Crystal; Space group; System; Functional; Result
Na2FeC5N6H4O3; Pnnm, No. 58; -1% (001) biaxial strain; GGA-PBEsol; "maximum first-shell bond length around sodium 2.515 Å; out-of-plane strain normal to (001) 0.885 %"
Na2AuGaF6; C2/m; +1% biaxial strain in the (100) plane; HSE06; "maximum first-shell bond length around sodium 2.458 Å; out-of-plane strain normal to (100) -0.508 %"
Na2NiO2; Immm, No. 71; -0.5% (100) biaxial strain; r²SCAN; "maximum first-shell bond length around sodium 2.295 Å; out-of-plane strain normal to (100) 0.131 %"
Na2AgTl3S6; C2/m, No. 12; +0.75% (001) biaxial strain; HSE06; "maximum first-shell bond length around sodium 2.954 Å; out-of-plane strain normal to (001) -0.512 %"